Calculated properties

| formula | symmetry | functional | remark | alloy formation enthalpy from the Pmmm parent compounds Mo2RhCo and Ta2RhCo [meV/atom] |
|---|---|---|---|---|
| Ta3MoRh2Co2 | Fmm2 | DFT (LDA) | doubtful: it includes the strain energy of another functional's geometry | -10.75 |